DFT results

A nearest-neighbor Ti_{Hf}–Li_{i} pair in monoclinic HfO2 (in its lowest form at each charge) was studied in DD-r2SCAN (remark: the supercell may bias an open shell's anisotropy; not checked against measurements), where its lowest principal value of the elastic dipole (positive if it expands the crystal) (charge 0) equals -4.4 eV, its middle principal value of the elastic dipole (positive if it expands the crystal) (charge 0) equals -2.0 eV and its highest principal value of the elastic dipole (positive if it expands the crystal) (charge 0) equals 3.9 eV. Within HSE06, a Pt_{i} center in α-Al2O3 in R-3c (in the lowest form on its migration path) (remark: a rival form or path lies close; the supercell may bias an open shell's anisotropy; not checked against measurements) is found to have a lowest principal value of the elastic dipole (positive if it expands the crystal) (charge +2, Fermi level at the valence band top) of 21.9 eV, a middle principal value of the elastic dipole (positive if it expands the crystal) (charge +2, Fermi level at the valence band top) of 26.8 eV and a highest principal value of the elastic dipole (positive if it expands the crystal) (charge +2, Fermi level at the valence band top) of 58.4 eV. A nearest-neighbor La_{Zr}–Y_{Zr} pair in baddeleyite (ZrO2) (in its lowest form at each charge) was studied in DD-r2SCAN (remark: the pair may not be bound; not checked against measurements), where its lowest principal value of the elastic dipole (positive if it expands the crystal) (charge -2, Fermi level at the valence band top) equals 19.4 eV, its middle principal value of the elastic dipole (positive if it expands the crystal) (charge -2, Fermi level at the valence band top) equals 29.4 eV and its highest principal value of the elastic dipole (positive if it expands the crystal) (charge -2, Fermi level at the valence band top) equals 34.9 eV. A K_{i} center in 3C-SiC (in the lowest form on its migration path) was studied in PBEsol (remark: not checked against measurements), where its lowest principal value of the elastic dipole (positive if it expands the crystal) (charge +1, Fermi level at the valence band top) equals 10.6 eV, its middle principal value of the elastic dipole (positive if it expands the crystal) (charge +1, Fermi level at the valence band top) equals 10.6 eV and its highest principal value of the elastic dipole (positive if it expands the crystal) (charge +1, Fermi level at the valence band top) equals 57.1 eV. A nearest-neighbor La_{Zr}–Vac_{O} pair in HfZrO4 (hafnium zirconium oxide) in Pc (an ordered alloy, in its lowest form at each charge) was studied in DD-r2SCAN (remark: not checked against measurements), where its lowest principal value of the elastic dipole (positive if it expands the crystal) (charge +1, Fermi level at the valence band top) equals 7.3 eV, its middle principal value of the elastic dipole (positive if it expands the crystal) (charge +1, Fermi level at the valence band top) equals 12.0 eV and its highest principal value of the elastic dipole (positive if it expands the crystal) (charge +1, Fermi level at the valence band top) equals 13.0 eV.